r2SCAN meta-GGA predicts that rock-salt HfN (space group Fm-3m) (remark: doubtful) has an energy relative to the P63/mmc structure of -19.63 meV/atom. PBEsol+SOC gives MgYAu$_{2}$ (space group Amm2) (remark: doubtful: it includes the strain energy of another functional's geometry) an energy relative to the P63/mmc structure of 94.55 meV/atom. AM05 gives titanium(IV) oxide (space group P6$_{2}$22) (starting from the P3221 structure) an energy relative to the P63/mmc structure of 15.24 meV/atom. DFT-LDA gives Co2Sn3 (space group C2/m) (remark: doubtful: it includes the strain energy of another functional's geometry) an energy relative to the P63/mmc structure of 93.03 meV/atom.